Calculated properties

formula, space group, system, theory, remark, result, measured
orthorhombic Cs2Ag2HfS4, C222, -, evGW@r2SCAN, -, calculated Eg^dir 4.289 eV, -
Ru3Co3Ni2, Immm, on the lattice of Fe3Co3Ni2, DFT-PBEsol, -, nearest-neighbor distance averaged over all atoms 2.391 angstrom; first-shell ⟨d⟩ at the Ru site 2.546 angstrom, -
rhombohedral Sc2NAs, R-3m, -, DFT (r2SCAN), -, elastic tensor component C13 93.35 GPa; elastic tensor component C33 253.0 GPa; elastic tensor component C44 104.0 GPa; VRH Poisson's ratio 0.282; longitudinal sound velocity vl (polycrystalline) 6.874 km/s; isotropic aggregate VS 3.790 km/s, -
GdZn2SiGe, I4mm, -, DFT (r2SCAN), doubtful: it includes the strain energy of another functional's geometry, energy per atom referenced to the P4/mmm atomic arrangement 6.445 meV/atom, -
YLuCu2Te4, P2/m, -, AM05, -, formation energy -0.84 eV per atom, -
orthorhombic Co3PdPt2, Amm2, at the lattice parameters of Co3PdNi2, hybrid DFT (HSE06), -, calculated bandgap energy 0.00 eV, -
PdPt2Si4, R-3m, -0.8% biaxial strain in the (0001) plane, DFT-PBEsol, -, density of states within about 0.2 eV of the Fermi energy 0.334 states/eV per atom; ΔE vs. the undeformed cell 2.021 meV/atom; ⟨σ∥⟩ (tension positive) -2.574 GPa, -
triclinic CaCuAuSn2, P-1, -, SevenNet-0 (machine-learned potential), -, average volume per atom 23.3 Å³ per atom, -
WCl6, R-3, at 6 GPa, DD-RSH-CAM, -, calculated bandgap energy 2.46 eV, -
Ba2IrRhAs2F2, P-4m2, -, PET-MAD-S 1.6 (machine-learned potential), -, average volume per atom 20.5 Å³ per atom, -
Sc8Fe3RuPd4, I4/mmm, at 3 GPa, PET-MAD-S 1.6 (machine-learned potential), -, average volume per atom 16.0 Å³ per atom, -
Ba2Al3FeO8, P3, -, HISS, -, magnetization M 0.36 μB/atom, -
monoclinic ordered KTe0.75Se0.25, Pm, -, PET-OMat-S (machine-learned potential), -, formation energy -0.85 eV per atom, -
trigonal MgIn2SnO6, P-3m1, -, DFT (LDA), doubtful: it relaxed to a cell whose proportions differ from the given one's by over 8%, formation energy -2.04 eV per atom, -
hexagonal La6InGe2, P-62m, -, hybrid DFT (HSE06), -, calculated bandgap energy 0.00 eV, -
orthorhombic Fr3KBr4, Cmmm, +3% uniaxial strain parallel to [010], DFT-PBEsol, -, calculated Eg^dir 3.760 eV, -
orthorhombic SrFeAl2, Cmcm, -, DFT (r2SCAN), not the ground state, average volume per atom 22.0 Å³ per atom, -
tetragonal RbNa2AgO2, I4/mmm, -, DFT (r2SCAN), -, formation energy -1.12 eV per atom, -
Hf4ZrN4, I4/m, "-1.5% biaxial strain in the (001) plane, other dimensions held", DFT (r2SCAN), doubtful, ΔE vs. the undeformed cell 10.18 meV/atom, -
tetragonal Sr2Pd3ZnGe4, P-4m2, -, SevenNet-l3i5 (machine-learned potential), -, elastic tensor component C44 22.14 GPa; VRH Poisson's ratio 0.393; longitudinal sound velocity vl (polycrystalline) 3.770 km/s; isotropic aggregate VS 1.582 km/s; Debye temperature from elastic constants 194.7 K, -
Ag9Pt, Pmmm, -, DFT-PBEsol, -, B0 131 GPa, -
2H delafossite YCuO2, -, (0001) plane strained biaxially by -1.5%, evGW0@r2SCAN, -, calculated bandgap energy 4.11 eV, unstrained YCuO2 (phase not stated): optical gap 3.5 eV
hexagonal TiFeIr6, P-6m2, -, OFR2, not the ground state, average volume per atom 13.9 Å³ per atom, -
rhombohedral Ga5N2PSb2, R3m, -, DFT (r2SCAN), -, average volume per atom 19.6 Å³ per atom, -